DFT results

Task: estimate the HSE12 result for Zn2Au3 (space group #71) (keeping the Au3Cu2 lattice).
Answer: calculated Eg 0.00 eV